Task: estimate the HSE06 on r2SCAN+rVV10 geometries result for monoclinic (P21/c) ZrO2 with Gd on 12.5% of the cation sites, Si on 6.25% of the cation sites and compensating vacancies on 3.12% of the O sites (stress-free, one quasi-random Zr26Gd4Si2O62 cell) (remark: not checked against measurements; the polar phase is strongly distorted).
Answer: relative energy with respect to the ferroelectric Pca2_1 phase -20.4 meV per formula unit

Q: What does DFT-r2SCAN give for the antipolar Pbca phase of HfO₂ with 6.25% of the cations replaced by Ce, layer by layer, in adjacent cation planes normal to the b axis of the ferroelectric phase (Hf₃₀Ce₂O₆₄ cell at its equilibrium lattice parameters) (remark: not checked against measurements)?
A: The relative energy with respect to the ferroelectric Pca2_1 phase is -12.7 meV per formula unit.